Within PW91, a (110) film of TaC (about 8 Å thick, with Ti for the outermost Ta) is found to have a vacuum work function of 3.7 eV.
FeB-type manganese monoboride(001) (6.2 Å thick) was studied in LDA, where its vacuum work function equals 4.7 eV.
Within PBE, the (10-10) surface of CrGeTe2 in P-3m1 (14.4 Å film) is found to have a vacuum work function of 4.3 eV.
CoCu(11-20) in P-6m2 (6.2 Å thick) was studied in optB86b-vdW, where its vacuum work function equals 4.7 eV.
2H Cu3Al martensite(100) (8.5 Å thick) was studied in PBE, where its vacuum work function equals 4.7 eV.
Within PBE, the (010) surface of TiNbSi2 in Immm (9.1 Å film) is found to have a vacuum work function of 3.8 eV.
A (110) slab of titanium dioxide (TiO2) (~10 Å thick, outermost O replaced by Se) was studied in HSE03 (remark: doubtful: this k-mesh is coarse for a metal), where its vacuum work function equals 5.6 eV.
Within PBE, the (001) surface of MoCr2Ge6 in C222 (6.7 Å film) (remark: doubtful) is found to have a vacuum work function of 4.5 eV.
Within vdW-DF-cx, the (100) surface of AgCuIn4 in I422 (6.9 Å film) is found to have a vacuum work function of 3.9 eV.
Within PBEsol, CuAl3(111) in Pm-3m (9.0 Å thick) is found to have a vacuum work function of 4.1 eV.
A (110) slab of indium monotelluride (InTe) (thickness ≈ 13 Å) was studied in PBEsol, where its vacuum work function equals 4.4 eV.
The (11-20) facet of hafnium monosilicide (HfSi) in P63/mmc (13.1 Å thick) was studied in PBEsol, where its vacuum work function equals 4.4 eV.
Within BLYP, HfMoN2(11-20) in P-6m2 (7.4 Å thick) is found to have a vacuum work function of 3.3 eV.
Within MS2, the (11-20) surface of GeSi4C in P3m1 (7.2 Å film) is found to have a vacuum work function of 4.9 eV.
HfVSi(100) in P4/nmm (9.1 Å thick) was studied in r²SCAN, where its vacuum work function equals 4.1 eV.
Ta2W2Mo(010) in Cm (9.0 Å thick) was studied in r²SCAN, where its vacuum work function equals 4.7 eV.
Within r2SCAN+D4, a (100) slab of barium monosilicide (BaSi) (thickness ≈ 7 Å) is found to have a vacuum work function of 3.2 eV.
Within r2SCAN+D3(BJ)-ATM, a 2D form of TiSnS2Se2 in Pm (2L) (remark: doubtful) is found to have a vacuum work function of 6.1 eV.
PdSn4(001) in Ccce (9.8 Å thick) was studied in PBE, where its vacuum work function equals 4.3 eV.
Within LDA, the (0001) surface of Ni2In3 in P-3m1 (15.8 Å film) is found to have a vacuum work function of 4.5 eV.
ordered NiGe0.5Si0.5(100) in Pmn21 (6.7 Å thick) was studied in PBE, where its vacuum work function equals 4.7 eV.
A 2D form of TaWS4 in Cm (1L) was studied in LDA, where its vacuum work function equals 6.0 eV.
Within vdW-DF-cx, CrMoCN(11-20) in P3m1 (4.2 Å thick) (remark: doubtful) is found to have a vacuum work function of 4.3 eV.
T′-lanthanum cuprate(100) (6.0 Å thick) was studied in PBE, where its vacuum work function equals 4.3 eV.